Simulation summary

Crystal	System	Functional	Remark	Result
180° polarization domain wall on the (010) plane of orthorhombic Hf0.5Zr0.5O2 (space group No. 29, Pca2_1)	with the tetragonal pattern kept and the polar layers in register, cations ordered in planes that alternate along c, at -3% biaxial strain across the polar axis	LDA on r2SCAN+rVV10 geometries	not checked against measurements	wall energy 381.3 mJ/m²; barrier for the whole wall to move one step (with oxygen staying in its cation tetrahedron) 79.5 mJ/m²
180° polarization domain wall on the (010) plane of orthorhombic HfO2 (space group No. 29, Pca2_1)	with the tetragonal pattern reversed and the polar layers shifted by half a cell, strained across the polar axis by 0% along a and -3% along b	r2SCAN	not checked against measurements	wall energy 460.2 mJ/m²; barrier for the whole wall to move one step (with oxygen staying in its cation tetrahedron) 370.5 mJ/m²; change in polarization across the wall (with oxygen staying in its cation tetrahedron) 114.9 μC/cm²
180° polarization domain wall on the (010) plane of orthorhombic ZrO2 (space group No. 29, Pca2_1)	with the tetragonal pattern reversed and the polar layers shifted by half a cell, strained across the polar axis by -1.5% along a and 0% along b	PBEsol	not checked against measurements; the cell's two walls differ	wall energy 175.3 mJ/m²; barrier for the whole wall to move one step (with oxygen staying in its cation tetrahedron) 285.8 mJ/m²